DFT results

AlB2N2P in Imm2 by DFT (PBEsol) -> longest Al–neighbour distance in the first coordination sphere 1.861 Å